Simulation summary

When a 6-atom Co cluster on β-Si3N4(10-10) with 4.5 NH2 and 4.5 NH per nm² (without surface reaction) is calculated with DFT-PBEsol (remark: the same calculation in r2SCAN+rVV10 missed its lab check; may include a change of the surface itself; an atom lies within the surface; the flat form isn't level), the flat-lying to heaped or upright conversion energy is -1.79 eV.